{"compound": "GeO2 (amorphous)", "system": "one H2 molecule, at one cell's lowest site, centred 3.03 Å from the nearest atom of the undisturbed glass, closest contact H to O 2.83 Å", "method": "PBE0-D3(BJ) on r2SCAN+rVV10 geometries", "remark": "not checked against measurements; a learned potential made the glass", "incorporation energy E_inc (free-gas reference, negative means bound) [eV]": -0.12}
{"compound": "gaseous SiH(CF3)", "system": "name: hydrido(trifluoromethyl)silicon", "method": "G0W0@ωB97X-D3(BJ)//ωB97X-D3(BJ)", "EB of occupied level 7 (numbered from the HOMO, degenerate levels grouped) [eV]": 19.9, "EB of occupied level 8 (numbered from the HOMO, degenerate levels grouped) [eV]": 20.0}